At the optB88-vdW//rev-vdW-DF2 level, the reaction Ir(MeCp)(chd)(g) + 63/2 N2O(g) → Ir(s) + 12 CO2(g) + 63/2 N2(g) + 15/2 H2O(g) (chd: 1,3-cyclohexadiene) (remark: this method missed its lab check, putting depositions too far uphill) shows an electronic reaction energy ΔE_r of -77.66 eV, a Gibbs reaction energy at 200 °C, all gases at 1 bar each of -92.41 eV, a Gibbs reaction energy at 300 °C, all gases at 1 bar each of -95.19 eV and a Gibbs reaction energy at 400 °C, all gases at 1 bar each of -98.03 eV.
According to rev-vdW-DF2, the reaction 3 MoO2Cl2(g) + 4 CO(g) → Mo(s) + 2 MoOCl3(g) + 4 CO2(g) (remark: this method missed its lab check, putting depositions too far uphill) has an electronic reaction energy ΔE_r of -2.40 eV, a Gibbs reaction energy at 200 °C, all gases at 1 bar each of -1.30 eV, a Gibbs reaction energy at 300 °C, all gases at 1 bar each of -1.12 eV and a Gibbs reaction energy at 400 °C, all gases at 1 bar each of -0.95 eV.
At the r2SCAN+rVV10//rev-vdW-DF2 level, the reaction Ru(PhEt)(chd)(g) + 1/9 (CH3)3CNH2(g) → Ru(s) + 43/9 CH3CCH(g) + 1/9 HCN(g) (PhEt: ethylbenzene, chd: 1,3-cyclohexadiene) (remark: this method missed its lab check, putting depositions too far uphill) shows an electronic reaction energy ΔE_r of 8.77 eV, a Gibbs reaction energy at 200 °C, all gases at 1 bar each of 4.74 eV, a Gibbs reaction energy at 300 °C, all gases at 1 bar each of 4.00 eV and a Gibbs reaction energy at 400 °C, all gases at 1 bar each of 3.25 eV.
According to RPBE//rev-vdW-DF2, the reaction 2 Ru(chd)(CO)3(g) + 3/2 Si2H6(g) → Ru2Si3(s) + 2 C6H6(g) + 6 CO(g) + 13/2 H2(g) (chd: 1,3-cyclohexadiene) (remark: this method missed its lab check, putting depositions too far uphill) has an electronic reaction energy ΔE_r of 1.16 eV, a Gibbs reaction energy at 200 °C, all gases at 1 bar each of -6.39 eV, a Gibbs reaction energy at 300 °C, all gases at 1 bar each of -7.76 eV and a Gibbs reaction energy at 400 °C, all gases at 1 bar each of -9.13 eV.
According to r2SCAN+rVV10//rev-vdW-DF2, the net ALD reaction Mo(CO)6(g) + 4 SiH3Cl(g) → MoSi2(s) + 6 H2(g) + 6 CO(g) + 2 SiCl2(g) (remark: this method missed its lab check, putting depositions too far uphill) has an electronic reaction energy ΔE_r of 6.75 eV, a Gibbs reaction energy at 200 °C, all gases at 1 bar each of 0.60 eV, a Gibbs reaction energy at 300 °C, all gases at 1 bar each of -0.55 eV and a Gibbs reaction energy at 400 °C, all gases at 1 bar each of -1.70 eV.
According to r2SCAN+rVV10//rev-vdW-DF2, the reaction Ni(iPr-dad)2(g) + SiCl4(g) + 2 H2(g) → NiSi(s) + 2 CH3C(CH2)NH2(g) + 2 CH2CNH(g) + 3 C2H4(g) + 4 HCl(g) (iPr-dad: 1,4-diisopropyl-1,4-diazabutadiene) (remark: this method missed its lab check, putting depositions too far uphill) has an electronic reaction energy ΔE_r of 8.98 eV, a Gibbs reaction energy at 200 °C, all gases at 1 bar each of 2.43 eV, a Gibbs reaction energy at 300 °C, all gases at 1 bar each of 1.19 eV and a Gibbs reaction energy at 400 °C, all gases at 1 bar each of -0.05 eV.
According to RPBE//rev-vdW-DF2, the reaction Rh(acac)3(g) + 9 NH3(g) → Rh(s) + 9 HCN(g) + 6 CO(g) + 39/2 H2(g) (acac: acetylacetonate) (remark: this method missed its lab check, putting depositions too far uphill) has an electronic reaction energy ΔE_r of 25.46 eV, a Gibbs reaction energy at 200 °C, all gases at 1 bar each of 4.39 eV, a Gibbs reaction energy at 300 °C, all gases at 1 bar each of 1.01 eV and a Gibbs reaction energy at 400 °C, all gases at 1 bar each of -2.40 eV.
According to RPBE//rev-vdW-DF2, the reaction Ni(dmap)2(g) + 2/3 Si3H8(g) → NiSi2(s) + CH3N(CH3)CH2C(CH3)O(g) + CH3CHCH2(g) + CH3NCH2(g) + 8/3 H2(g) + H2O(g) (dmap: 1-dimethylamino-2-propoxide) (remark: this method missed its lab check, putting depositions too far uphill) has an electronic reaction energy ΔE_r of -0.94 eV, a Gibbs reaction energy at 200 °C, all gases at 1 bar each of -5.07 eV, a Gibbs reaction energy at 300 °C, all gases at 1 bar each of -5.84 eV and a Gibbs reaction energy at 400 °C, all gases at 1 bar each of -6.61 eV.